Calculated properties

| Crystal | System | Method | Remark | Al-Cl distance in the transition state (breaking bond) [Å] | Net Bader charge on the adsorbate in the transition state [e] | Zero-point correction to the forward barrier [eV] |
|---|---|---|---|---|---|---|
| the reaction AlCl3* → AlCl2* + Cl* on Al/Ni-terminated NiAl(110) precovered with 3.7 (Cp) per nm² | 1.64 nm² cell | rev-vdW-DF2 | the saddle has no imaginary mode on a rigid slab | 3.82 | -0.37 | -0.01 |